First-principles data

Crystal, Space group, Method, Result, measured
BaLaAlTiO6, No. 146, r²SCAN, density 6.28 g/cc; cohesive energy per atom 6.58 eV/atom, -
PbBe4TiO7, P63mc, r²SCAN, total magnetic moment per atom 0.00 Bohr magnetons per atom, -
rhombohedral diantimony tritelluride, No. 166, optB88-vdW, density 6.11 g/cc, density 6.5 g/cm³ (rhombohedral)
KIrO4, No. 88, r²SCAN, mass of O2 liberated in step 1 per unit mass of starting material 5.4 %, -